Simulation summary

At the r²SCAN level, a (010)-oriented ordered AlP₀.₂₅As₀.₇₅ surface (Cm, No. 8) (film thickness 4.0 Å) shows a surface energy γ of 0.69 J m⁻².
At the GGA-PBE level, a (001)-oriented palladium surface (film thickness 3.9 Å) (remark: doubtful: it includes the strain energy of another functional's geometry) shows a surface energy γ of 1.50 J m⁻². In the lab, Pd (fcc, Fm-3m) shows a mean surface energy of 2.1 J/m².
According to GGA-PBE, a (001)-oriented cotunnite hafnia surface (Pnma, No. 62) (film thickness 6.5 Å) has a surface energy γ of 0.76 J m⁻².
According to GGA-PBE, the (001) surface plane of galena (lead(II) sulfide) (Fm-3m, No. 225) (film thickness 6.0 Å) (remark: doubtful: it includes the strain energy of another functional's geometry) has a surface energy γ of 0.12 J m⁻².
At the GGA-PBE level, the (100) surface of SrCu2O3 (Cmmm) (4.0 Å film) shows a surface energy γ of 0.81 J m⁻².
At the GGA-PBEsol level, a (10-11)-oriented Hg₂Na surface (P6/mmm, No. 191) (film thickness 10.7 Å) (remark: doubtful: it includes the strain energy of another functional's geometry) shows a surface energy γ of 0.36 J m⁻².
According to GGA-PBE, a (001)-oriented zirconium disilicide surface (Cmcm, No. 63) (film thickness 5.5 Å) (remark: doubtful: it includes the strain energy of another functional's geometry) has a surface energy γ of 1.64 J m⁻².
According to MEAM (force field), the (110) surface of MnFeNi2 (P4mm) (3.5 Å film) has a surface energy γ of 1.93 J m⁻².
According to GGA-PBE, a (11-20)-oriented C₂Nb₄PS surface (P-6m2, No. 187) (film thickness 8.3 Å) has a surface energy γ of 2.16 J m⁻².
According to DFT-LDA, a (111)-oriented Ag₃Hg surface (Pm-3m, No. 221) (film thickness 7.1 Å) has a surface energy γ of 0.94 J m⁻².
At the vdW-DF2 level, the (010) surface of SrSO3 (P21/m) (15.7 Å film) shows a surface energy γ of 0.77 J m⁻².
At the GGA-PBEsol level, a (11-20)-oriented AgPd₂Sn₂ surface (P3m1, No. 156) (film thickness 6.7 Å) shows a surface energy γ of 0.97 J m⁻².
According to MACE-MPA-0 (machine-learned potential), a (010)-oriented Ni₃Te₂ surface (P2₁/m, No. 11) (film thickness 3.8 Å) has a surface energy γ of 0.70 J m⁻².
According to GGA-PBE, a (110)-oriented BiLiMg surface (F-43m, No. 216) (film thickness 4.6 Å) (remark: doubtful: the cells may differ in a second way, such as a distortion that only some of them made, so their differences needn't come from the stated change) has a surface energy γ of 0.17 J m⁻².
At the GGA-PBEsol level, the (11-20) surface of InAlN2 (P3m1) (6.6 Å film) shows a surface energy γ of 1.52 J m⁻².
According to SCAN, the (11-20) surface of ScGaN2 (P3m1) (6.8 Å film) (remark: doubtful: it includes the strain energy of another functional's geometry) has a surface energy γ of 1.48 J m⁻².
According to GGA-PBE, a (110)-oriented ordered Hf₀.₅Ti₀.₅Si₂ surface (F222, No. 22) (film thickness 8.4 Å) (remark: doubtful: it includes the strain energy of another functional's geometry) has a surface energy γ of 2.11 J m⁻².
According to rigid-ion Morse (force field), a (110)-oriented silica surface (C222₁, No. 20) (film thickness 4.4 Å) has a surface energy γ of 1.31 J m⁻². When SiO2 (phase not stated) is measured, the mean surface energy is 0.287 J/m² (surface free energy in vacuo).
At the PET-MAD-S 1.6 (machine-learned potential) level, a (11-20)-oriented ordered Al₀.₅Ga₀.₅N surface (P3m1, No. 156) (film thickness 7.9 Å) shows a surface energy γ of 2.18 J m⁻².
According to GGA-PBEsol, the (100) surface of Nb2C (Pnma) (16.3 Å film) has a surface energy γ of 3.41 J m⁻².
According to PET-OMat-S (machine-learned potential), a (110)-oriented CoFe₄ surface (I4/m, No. 87) (film thickness 4.5 Å) has a surface energy γ of 2.58 J m⁻².
At the PBE+D3(BJ) level, a (10-10)-oriented cinnabar mercury telluride surface (P3₁21, No. 152) (film thickness 10.4 Å) (remark: doubtful: it includes the strain energy of another functional's geometry) shows a surface energy γ of 0.50 J m⁻².
At the r2SCAN+D4 level, a (11-20)-oriented dicalcium nitride surface (R-3m, No. 166) (film thickness 5.4 Å) (remark: doubtful: it includes the strain energy of another functional's geometry) shows a surface energy γ of 1.01 J m⁻².
At the GGA-PBEsol level, a (001)-oriented MoSi₆W₂ surface (C222, No. 21) (film thickness 19.8 Å) shows a surface energy γ of 2.24 J m⁻².